Crystal; Space group; Method; Result
Ir2VMg; P4/mmm, No. 123; DFT (r2SCAN); bulk modulus B 184 GPa
InPt2Sr5; I4/mcm, No. 140; DFT (r2SCAN); "hyperbolic bandwidth 0.00 eV; average interband ε₂ between 800 and 2500 nm 26"
Cm2TeI2; R-3m; r²SCAN+rVV10; calculated energy gap 0.00 eV
Ba2Zn2Ga2Cr7Sn2O22; P-3m1; r²SCAN+U; heat of formation -2.36 eV/atom